bare InP(110) surface, surface In atom (bonded to 3 P, and to 2 F of the adsorbate; 2.4 Å below the adsorbate-free surface's top heavy atom) beside reacted ClF3 (split into Cl (on In and P), 2 × F (on In) and F (on P)), coverage 0.68 per nm²; PBEsol ΔSCF on r2SCAN+rVV10 geometries (remark: its lab check passed, but had no case like this; its calibration, in a metal, may not carry over; other products may be lower); In 3d5/2 core ionization energy (relative to the vacuum level of the surface with no adsorbate, calibrated using one experimental peak) 449.26 eV